Computed values

## low-cristobalite SiO2(101) (single-silanol coverage: 4.9 nm⁻²), band of the O-H stretch of hydrogen-bonded OH bonded to La and Si (the lower in wavenumber of 2 such; one mode per cell) at the reacting site before the step La-O-H* + Hf(NMe2)4 → La-O-Hf(NMe2)3* + HNMe2 (earlier: LaCp3 binds at O-H and loses Cp as CpH, then H2O replaces the grafted group's Cp with OH, releasing CpH (twice)), 1.6 nm² surface cell
rev-vdW-DF2 results
remark: other bonds also changed, which the equation doesn't show
mean length of the stretching bonds: 1.018 Å